First-principles data

PdPbSe₂O₆ (space group C2/c, monoclinic); hybrid DFT (HSE06); E_form: -0.88 eV/atom
Sc₄CSeS₂ (space group Cmme, orthorhombic); DFT (LDA) (remark: doubtful: it includes the strain energy of another functional's geometry); E_form: -1.64 eV/atom
Ni₂ZrP₂ (space group I4/mmm, tetragonal); DFT (LDA); E_form: -1.00 eV/atom
Ti4VAl3 (space group I4/mmm); DFT (PBEsol); E_form: -0.32 eV/atom
TiCsI₃ (space group P6₃/mmc, hexagonal); MACE-MPA-0 (machine-learned potential); E_form: -1.20 eV/atom
PtCo₄Fe (space group F4̄3m, cubic); MACE-MPA-0 (machine-learned potential); E_form: 0.01 eV/atom
SnIn₂Cu₂Sb (space group R3m, rhombohedral); MACE-MPA-0 (machine-learned potential); E_form: 0.02 eV/atom
In4Al3Sb7 (space group R3m), R3m order with 43% unlike pairs; PET-OMat-S (machine-learned potential); E_form: -0.11 eV/atom
Ga₂Mg₄N (space group I4₁/amd, tetragonal); mBEEF (remark: doubtful: it includes the strain energy of another functional's geometry); E_form: -0.43 eV/atom
PbAu₃Mg₄ (space group R3̄m, rhombohedral); hybrid DFT (HSE06) (remark: doubtful: it includes the strain energy of another functional's geometry); E_form: -0.42 eV/atom
Be₃Mg₂Se₄Te (space group Imm2, orthorhombic); hybrid DFT (HSE06); E_form: -0.96 eV/atom
Ir₃B₂ (space group Imma, orthorhombic); DFT (r2SCAN); E_form: -0.23 eV/atom